compound	space group	theory	energy of formation [eV per atom]
IrNi₃Li₂O₈	C2/m	r²SCAN+U	-1.3
FeNa₄O₂F₃	P3̄m1	r²SCAN+U	-2.5
Ga₈CoW	Pm3̄m	DFT (r2SCAN)	-0.1
InTlBr₂	R3̄m	DFT (r2SCAN)	-0.8